{"formula": "second transition state in the aqueous cleavage of the Si-O bond of Si(OH)2-O in the ring Si(OH)2O(SiH2O)4 (a cluster model of SiO2) by HF with HCl", "case": "3 further explicit waters, etchant at 1 mol/L, its parts already together, associative path; at this point: H transfer", "xc": "ωB97M-V/SMD//B3LYP-D4", "Wiberg bond order (WBO) of the silicon–oxygen bond to the leaving group": 0.45, "IAO partial charge of the central Si [e]": 1.92, "q_IAO(leaving O) [e]": -0.93}
{"formula": "vitreous Zr2Al2O7", "case": "reaction Zr-O + HBr → Zr-Br + H-O of one molecule with one Zr-O bond, single typical site, bond length 2.19 Å, first shell of target Zr: 7 O, of leaving O: 1 Al and 3 Zr, angles to the bond at O: 101°, 105°, 114°", "xc": "PBE0-D3(BJ) on r²SCAN+rVV10 geometries", "remark": "the same calculation in r2SCAN+rVV10 missed its lab check on reaction energies; a learned potential made the glass; other bonds change too; the search is unsure in glasses with a metal; the attacked bond doesn't fully break", "reaction energy relative to the gas-phase molecule and the pristine glass (negative = exothermic) [eV]": 2.81}
{"formula": "rutile germanium dioxide", "case": "Ag(Ge) center, charge 0, spin 1/2, about D2h symmetry, nucleus: O with 2 Ge at 1.86 to 1.90 Å and 1 Ag at 1.97 Å, 1.97 Å from the atom with the most spin, mean of 4 alike", "xc": "PBEsol on HSE06 geometries", "isotropic ¹⁷O HFCC [MHz]": -16.3, "anisotropic part b of the ¹⁷O hyperfine interaction (A∥ = a_iso + 2b) [MHz]": -6.91, "¹⁷O quadrupole coupling constant [MHz]": 9.89, "Voronoi spin population of the atom [electrons]": 0.038}
{"formula": "amorphous H12Si108 (a-Si:H, 10 at.% H)", "case": "reaction Si-Si + HBr → Si-Br + H-Si of one molecule with one Si-Si bond, at one 2.43 Å bond picked for a low transition state, with the attacked Si bonded to 4 Si, and the leaving Si to 4 Si at angles of 94°, 104° and 126° to the bond, in the product", "xc": "r²SCAN+rVV10", "remark": "a learned potential made the glass; other bonds change too", "d(Si_attacked–Si_leaving) [Å]": 3.26, "Si···Br separation of the attacked centre and the guest molecule's Br [Å]": 2.48, "d(Br_molecule–H_transferred) [Å]": 2.75, "r(leaving Si···transferred H) [Å]": 1.62}
{"formula": "wurtzite aluminum nitride", "case": "C(N)–S(N) center, defect charge 0, Cs point symmetry", "xc": "PBEsol at r²SCAN's lattice", "average distance between the defect C atom and 4 neighboring Al atoms [Å]": 1.897}
{"formula": "the gas-phase dissociative electron attachment e⁻ + Nb(O)H(OiPr)2 → Nb(O)H(OiPr) + OiPr⁻", "xc": "ωB97M-V//ωB97X-D3(BJ)", "remark": "not checked against measurements", "minimum energy thermochemically required for the reaction at 0 K [eV]": 3.20}
{"formula": "rutile titanium dioxide", "case": "Al(Ti)–F(O) center, charge -1, spin 1/2, about C1 symmetry, nucleus: Ti with 6 O at 1.98 to 2.04 Å, with the most spin", "xc": "r²SCAN on HSE06 geometries", "remark": "not checked against measurements", "⁴⁷Ti QCC [MHz]": 15.9}
{"formula": "Cu at the Ir(111)/TaN(0001) coincidence interface with N-terminated WC-type TaN", "case": "one solute per 1.02 nm² of interface, lattice-matched at 16:13 surface cells with a 13.9° twist, mismatch strain of 2.7% and 2.7% taken up by TaN", "xc": "RPBE", "remark": "the same calculation in r2SCAN missed its lab check; an idealized interface, with no sites tried inside the TaN; the fracture surfaces are metastable", "solute-induced change in the work of separation per solute atom in the Rice-Wang model, solute on the TaN side after fracture (negative = embrittling) [eV]": 0.86}
{"formula": "single Sr atom on freestanding pristine monolayer SnS2 in the 1T phase", "xc": "r²SCAN+rVV10", "remark": "this method missed its lab check; may not be converged; at its deepest site an atom of Sn is displaced; a lower state that displaces an atom of the sheet isn't counted", "binding energy at the most stable site, relative to the free atom (positive = bound) [eV]": 4.01, "adsorption energy at the most stable site relative to bulk Sr, negative if more stable than the bulk [eV]": -2.04}
{"formula": "monoclinic arsenic triselenide", "case": "Bi(As) center, 4e Wyckoff site, 3 Se neighbours, mean distance 2.43 Å", "xc": "r²SCAN+rVV10", "net atomic charge of Bi from Bader analysis, defect charge state 0 [e]": 1.02}
{"formula": "ZB indium phosphide", "case": "O(P)–Sn(In) center, q = 0, C3v", "xc": "RPBE at r²SCAN's lattice", "⟨d(O–In)⟩ (defect O, 3 neighbors, 64-site cell, 1 k-point) [Å]": 2.205}
{"formula": "m-zirconia", "case": "C(O) center, O site with Zr coordination number 3 and average bond distance 2.09 Å, supercell moment 2 μB for charge +2, 1 μB for charge +1, metastable atomic arrangement for charge +2", "xc": "r2SCAN", "remark": "one charge is never the lowest (negative U)", "mass-weighted structural difference ΔQ = (Σ mi ΔR_i²)^½ between charge states +2 and +1 [amu^½ Å]": 2.04, "max. atomic displacement, +2/+1 [Å]": 0.12}
{"formula": "reconstructed, F-bearing fluorinated monoclinic HfO2(-111) surface with 4.6 HF adsorbed per nm²", "case": "in-plane supercell area: 1.31 nm2", "xc": "r²SCAN+rVV10", "remark": "a rebuilt layer, which a real surface needn't reach", "avg. Bader partial charge, added F on 2 Hf [e]": -0.75, "mean F-Hf bond length for added fluorine bonded to 2 Hf [Å]": 2.087}
{"formula": "cubic diamond (carbon)", "case": "B(C)–V(C) center, net magnetization 2 μB (q = -1), 1 μB (q = -2)", "xc": "DD-r²SCAN", "remark": "the pair isn't bound at some charges; such values missed their lab check", "emission FWHM at 0 K for electron capture in charge state -1 [eV]": 0.24, "emission FWHM at 0 K for hole capture in charge state -2 [eV]": 0.27}
{"formula": "β-silicon nitride", "sg": "P63/m, hexagonal", "case": "Mg(Si)–H(i) center, net spin moment: 1 μB for charge 0, 0 μB for charge -1, metastable defect configuration for charge -1", "xc": "HISS", "mass-weighted structural difference ΔQ = (Σ mi ΔR_i²)^½ between charge states 0 and -1 [amu^½ Å]": 1.07, "max. atomic displacement, 0/-1 [Å]": 0.11}
{"formula": "amorphous mixed oxide of indium, gallium and zinc in the atomic proportions 1:4:1", "case": "O atom (neighbours Ga at 1.85 Å (which has 4 O), Ga at 1.92 Å (5 O), Ga at 1.95 Å (4 O); 3.72 Å from the defect) at interstitial H (charge -1; as H on metal; nearest metals In at 1.9 Å, Ga at 1.9 Å, Zn at 2.6 Å, Ga at 2.8 Å and Zn at 3.1 Å)", "xc": "r2SCAN", "remark": "such values missed their lab check; a learned potential made the glass; usually not the lowest form at this charge; includes a lasting rearrangement of the glass", "¹⁷O NMR quadrupolar coupling parameter C_Q [MHz]": 3.55, "electric-field-gradient (EFG) asymmetry η": 0.06}
{"formula": "CoCp(CO)2 adsorbed on W(110), with half a layer of O in threefold hollows (2×1)", "case": "non-dissociative adsorption, θ = 0.88 nm⁻²", "xc": "vdW-DF2", "remark": "not checked against measurements; at best metastable, as a reacted form is lower in r2SCAN+rVV10", "Ead (negative values indicate attraction to the surface) [eV]": -0.22}
{"formula": "GaAl3P4", "sg": "P-43m", "case": "Mg on Ga's site, an ordered alloy, with the pure elements as reservoirs", "xc": "HSE06", "remark": "not checked against measurements", "formation energy (EF = Eg/2) [eV]": 0.35, "stable charge state q at midgap EF [e]": -1, "defect formation energy of the -1 charge state for EF at the valence band edge [eV]": 1.50}
{"formula": "amorphous mixed oxide of indium, gallium and zinc in the atomic proportions 4:1:1", "case": "Zn atom (bonded to 5 O; 2.55 Å from the defect) at interstitial H (charge +1; as a hydroxyl; nearest metals In at 2.5 Å, Zn at 2.5 Å, In at 2.6 Å, In at 2.8 Å and In at 3.0 Å)", "xc": "LAK on r²SCAN geometries", "remark": "such values missed their lab check; a learned potential made the glass; the sign means little, as η is near 1", "C_Q(⁶⁷Zn) [MHz]": 17.2}
{"formula": "GeSi3", "sg": "P-4m2", "case": "interstitial N, an ordered alloy", "xc": "DD-RSH-CAM", "remark": "a lower state may be missing; a charge may not be stable; this method missed its lab check", "trap depth Ec − Et (0/-1) [eV]": 0.07}
{"formula": "amorphous mixed oxide of indium, gallium and zinc in the atomic proportions 3:2:1", "case": "In atom (with a share of the trapped electrons; neighbours O at 2.15, 2.23, 2.24, 2.26 and 2.61 Å; nearest metal In at 3.12 Å; 4.34 Å from the defect) at interstitial H (charge -1; as a hydroxyl; nearest metals Ga at 2.5 Å, In at 2.6 Å, Zn at 2.6 Å, Zn at 3.0 Å and In at 3.1 Å)", "xc": "LAK ΔSCF on r²SCAN geometries", "remark": "not checked against measurements; a learned potential made the glass; it may ionize in a larger cell; metals trap two of the electrons, and in HSE06 such forms are almost never as stable as charge +1; includes a lasting rearrangement of the glass; without the cell's charged background, about 0.2 eV higher per unit of positive charge", "In 3d binding energy relative to the average for indium in the defect-free film [eV]": -0.33}
{"formula": "aq. H2O2 oxidation of In(OH)2(H2O)-PH2 (In-P bond, InP cluster model)", "case": "1 additional explicit water molecule(s), etchant 1 mol/L, stepwise oxidation", "xc": "ωB97M-V/SMD//B3LYP-D4", "remark": "this method missed its lab check; in ωB97M-V/SMD it lies below a neighboring minimum, so is no barrier from that side; includes the metal's uptake of water; the metal may hold too few waters", "free energy of the third transition state (2 hydrogen transfers) relative to the isolated reactants at 25 °C [kJ mol⁻¹]": -290.0}
{"formula": "gaseous Pt(OAc)", "case": "name: (acetato)platinum", "xc": "G0W0@ωB97X-D3(BJ)//ωB97X-D3(BJ)", "remark": "not checked against measurements", "binding energy of the occupied level numbered 1 from the HOMO, degenerate sets counted once [eV]": 8.6, "binding energy of the occupied level numbered 2 from the HOMO, degenerate sets counted once [eV]": 8.7, "binding energy of the occupied level numbered 3 from the HOMO, degenerate sets counted once [eV]": 8.8, "binding energy of the occupied level numbered 4 from the HOMO, degenerate sets counted once [eV]": 9.1, "binding energy of the occupied level numbered 5 from the HOMO, degenerate sets counted once [eV]": 9.3, "binding energy of the occupied level numbered 6 from the HOMO, degenerate sets counted once [eV]": 9.5}
{"formula": "purple plague", "sg": "Fm-3m, cubic", "case": "Hf(Al) center, element-rich limits at μi = μi(pure element) or where a vacancy formation energy reaches zero, other compounds neglected", "xc": "RPBE on r²SCAN geometries", "remark": "not checked against measurements", "solution energy of Hf under Au-rich conditions, relative to bulk Hf [eV]": 0.05, "solution energy of Hf under Al-rich conditions, relative to bulk Hf [eV]": 0.68}